DFT results

Within B1WC, CdPbSSe in #187 (with the lattice vectors of MgPbSSe) is found to have a calculated band gap of 1.15 eV.
Cs2K2OAt2 in I4/mmm was studied in PBE0, where its calculated smallest direct gap equals 2.962 eV, its shear modulus (Hill average) equals 4.62 GPa, its Young's modulus (Hill average) equals 12.03 GPa, its elastic constant C11 equals 21.29 GPa, its elastic constant C12 equals 10.66 GPa and its elastic constant C13 equals 3.55 GPa.
Within PBEsol, Pd5Sn7 in I4mm (-4.5% uniaxial strain along [100]) is found to have a lowest optical phonon at the zone centre (negative if imaginary) of 53.72 cm⁻¹.
Within PBEsol, Ga₄NP₂Sb in #160 (with the lattice vectors of Ga₄NP₂As) is found to have a density of states within about 0.2 eV of the Fermi level of 0.165 states/eV per atom.
the scandium indium yttrium nitride Sc₂InYN₄ in #65 was studied in LDA (remark: doubtful), where its mean electronic relative permittivity equals 10.51 and its long-wavelength refractive index (mean over directions) equals 3.241.
the tantalum gallium carbide Ta₂GaC in #160 was studied in PET-MAD-S 1.6 (machine-learned potential), where its formation energy equals -0.59 eV/atom.
BaNb2F6 in P-31m was studied in PBEsol, where its bulk modulus equals 94 GPa.
the magnesium zinc oxide MgZn₅O₆ in #164 (+0.5% [0001] uniaxial strain) was studied in MACE-MPA-0 (machine-learned potential), where its energy relative to the unstrained cell equals 0.187 meV/atom and its uniaxial stress, positive in tension equals 1.189 GPa.
Within PBEsol, Ti₂SiSn in #119 is found to have a phonon-limited resistivity at 300 K of 36.6 μΩ cm.
Within PBEsol, Co₄Si₃Ge₅ in #215 is found to have a density of states within about 0.4 eV of the Fermi level of 0.456 states/eV per atom, a highest zone-centre vibration of the computed cell of 310.4 cm⁻¹ and an energy of mixing from CoSi2 and CoGe2 in the Fm-3m structure of 38.63 meV/atom.
LaFBrI in #160 was studied in HSE06+D3, where its calculated smallest direct gap equals 4.123 eV.
Ga₃Al₂N₄P in #160 was studied in PBEsol, where its lowest optical phonon at the zone centre (negative if imaginary) equals 63.77 cm⁻¹.
Within HSE06, intermetallic LaRh₂Zn₃ in #191 (-1% [11̄00] uniaxial strain) (remark: without LO-TO splitting) is found to have a highest zone-center phonon frequency of 235 cm-1.
zinc blende SiGe in #216 (+3.6% [001] uniaxial strain) was studied in MS2, where its energy relative to the unstrained cell equals 10.59 meV/atom and its uniaxial stress, positive in tension equals 4.484 GPa.
Within mTASK, BeCd3Se2Te2 in Cmm2 is found to have a mean electron effective mass of 0.18 m_e.
Within PET-OMat-S (machine-learned potential), CdHgS2 in P3m1 (+2.4% biaxial strain in the (0001) plane) is found to have an energy relative to the unstrained cell of 8.330 meV/atom and a mean in-plane stress, positive in tension of 2.062 GPa.